GeSi3 (P-4m2) by r2SCAN (remark: signs depend on the cell's orientation) => linear EO (Pockels) coefficient r13 -0.02 pm/V, linear EO (Pockels) coefficient r51 -0.01 pm/V
Y₄Na₅Si₄O₁₆F (I4̄, tetragonal) by r2SCAN (remark: signs depend on the cell's orientation) => linear EO (Pockels) coefficient r13 -0.17 pm/V
Al2TeS2 (I41md) by r2SCAN and r2SCAN+rVV10 (remark: signs depend on the cell's orientation) => linear EO (Pockels) coefficient r51 -0.47 pm/V, linear EO (Pockels) coefficient r33 -0.39 pm/V, linear EO (Pockels) coefficient r13 -0.19 pm/V
AlLiSe₂ (Pna2₁, orthorhombic) by r2SCAN (remark: signs depend on the cell's orientation) => linear EO (Pockels) coefficient r42 0.42 pm/V, linear EO (Pockels) coefficient r23 0.41 pm/V, linear EO (Pockels) coefficient r51 0.40 pm/V, linear EO (Pockels) coefficient r13 0.36 pm/V, linear EO (Pockels) coefficient r33 -0.23 pm/V
27R-SiC by r2SCAN (remark: signs depend on the cell's orientation) => linear EO (Pockels) coefficient r33 -0.15 pm/V
Al₂GaN₃ (Cm, monoclinic) by r2SCAN (remark: signs depend on the cell's orientation) => linear EO (Pockels) coefficient r53 0.33 pm/V, linear EO (Pockels) coefficient r31 0.13 pm/V, linear EO (Pockels) coefficient r23 0.08 pm/V, linear EO (Pockels) coefficient r42 0.00 pm/V
AlAgSe₂ (P4̄m2, tetragonal) by r2SCAN and r2SCAN+rVV10 (remark: signs depend on the cell's orientation) => linear EO (Pockels) coefficient r13 0.42 pm/V
SrBa₃Si₈O₈N₈ (P1, triclinic) by r2SCAN (remark: signs depend on the cell's orientation) => linear EO (Pockels) coefficient r11 0.19 pm/V
WZ AlAs by r2SCAN (remark: signs depend on the cell's orientation) => linear EO (Pockels) coefficient r33 -0.75 pm/V, linear EO (Pockels) coefficient r51 0.45 pm/V, linear EO (Pockels) coefficient r13 0.41 pm/V
BN (F-43m) by r2SCAN (remark: signs depend on the cell's orientation) => linear EO (Pockels) coefficient r41 0.11 pm/V
BeMgTe₂ (Pmn2₁, orthorhombic) by r2SCAN and r2SCAN+rVV10 (remark: signs depend on the cell's orientation) => linear EO (Pockels) coefficient r51 0.09 pm/V, linear EO (Pockels) coefficient r13 0.09 pm/V
Ga₂MgGeN₄ (I4̄2m, tetragonal) by r2SCAN (remark: signs depend on the cell's orientation) => linear EO (Pockels) coefficient r41 0.07 pm/V, linear EO (Pockels) coefficient r63 0.02 pm/V
Al₅P₃S₃ (Pmm2, orthorhombic) by r2SCAN (remark: signs depend on the cell's orientation) => linear EO (Pockels) coefficient r51 -1.09 pm/V, linear EO (Pockels) coefficient r23 1.09 pm/V, linear EO (Pockels) coefficient r42 0.99 pm/V, linear EO (Pockels) coefficient r13 -0.79 pm/V, linear EO (Pockels) coefficient r33 -0.27 pm/V
AlPO4 (P21) by r2SCAN (remark: signs depend on the cell's orientation) => linear EO (Pockels) coefficient r12 -0.18 pm/V, linear EO (Pockels) coefficient r43 0.06 pm/V
Al₂Cu₂Se₃S (C2, monoclinic) by r2SCAN (remark: signs depend on the cell's orientation) => linear EO (Pockels) coefficient r61 0.17 pm/V
Al8SiO14 (Pmc21) by r2SCAN (remark: signs depend on the cell's orientation) => linear EO (Pockels) coefficient r33 0.18 pm/V
BeGeN2 (I-42d) by r2SCAN (remark: signs depend on the cell's orientation) => linear EO (Pockels) coefficient r63 -0.13 pm/V, linear EO (Pockels) coefficient r41 -0.04 pm/V
Al₂CuAsSe₂ (I4̄m2, tetragonal) by r2SCAN (remark: signs depend on the cell's orientation) => linear EO (Pockels) coefficient r51 -0.27 pm/V, linear EO (Pockels) coefficient r13 0.05 pm/V
monoclinic Cu₂SiS₃ (Cc, monoclinic) by r2SCAN (remark: signs depend on the cell's orientation) => linear EO (Pockels) coefficient r33 -0.57 pm/V
Al₃YSrO₇ (Cmm2, orthorhombic) by r2SCAN (remark: signs depend on the cell's orientation) => linear EO (Pockels) coefficient r42 -0.14 pm/V
chalcopyrite AlCuSe₂ by r2SCAN (remark: signs depend on the cell's orientation) => linear EO (Pockels) coefficient r41 -0.74 pm/V, linear EO (Pockels) coefficient r63 -0.62 pm/V
SrMg2Al2N4 (Cm) by r2SCAN (remark: signs depend on the cell's orientation) => linear EO (Pockels) coefficient r23 0.28 pm/V, linear EO (Pockels) coefficient r42 0.04 pm/V
Al₂Cu₂SeS₃ (C2, monoclinic) by r2SCAN (remark: signs depend on the cell's orientation) => linear EO (Pockels) coefficient r12 -0.08 pm/V, linear EO (Pockels) coefficient r61 0.06 pm/V
AgAl5S8 (F-43m) by r2SCAN (remark: signs depend on the cell's orientation) => linear EO (Pockels) coefficient r41 -0.22 pm/V